Simulation summary

| formula | space group | method | result | observed |
|---|---|---|---|---|
| BiGeTe3 | R-3 | r2SCAN+D4 | mass density 6.41 g/cm3; formation energy ΔEcp relative to the most competing phases -35 meV per atom | - |
| ordered Ta0.75Nb0.25 | P4/mmm | r2SCAN+rVV10 | mass density 14.77 g/cm3; formation energy ΔEcp relative to the most competing phases 5 meV per atom; cohesive energy 7.95 eV per atom; Fermi-level density of states 1.26 per eV per atom | - |
| calcite-type gallium orthoborate | - | r2SCAN | mass density 4.98 g/cm3; formation energy ΔEcp relative to the most competing phases -28 meV per atom; cohesive energy 5.85 eV per atom | - |
| LiCu2Sn | P63/mmc | r2SCAN | mass density 7.00 g/cm3; formation energy ΔEcp relative to the most competing phases 15 meV per atom; cohesive energy 3.34 eV per atom; Fermi-level density of states 0.21 per eV per atom | - |
| LaNi2Al5 | Immm | r2SCAN | mass density 4.78 g/cm3; formation energy ΔEcp relative to the most competing phases -33 meV per atom; cohesive energy 4.54 eV per atom; Fermi-level density of states 0.31 per eV per atom | - |
| tetragonal molybdenum digermanide | - | r2SCAN | mass density 8.88 g/cm3; formation energy ΔEcp relative to the most competing phases 47 meV per atom; cohesive energy 4.56 eV per atom; Fermi-level density of states 0.12 per eV per atom | density 8.91 g/cm³ (β, MoSi2 type, calculated from X-ray cell) |
| smithsonite (zinc(II) carbonate) | - | r2SCAN+rVV10 | mass density 4.51 g/cm3; formation energy ΔEcp relative to the most competing phases -127 meV per atom; cohesive energy 5.21 eV per atom | density 4.42 g/cm³ |